formula & space group & functional & bulk modulus [GPa] \\
\hline
NaLi₃SiO₄ & I4/m, No. 87 & r2SCAN meta-GGA & 76 \\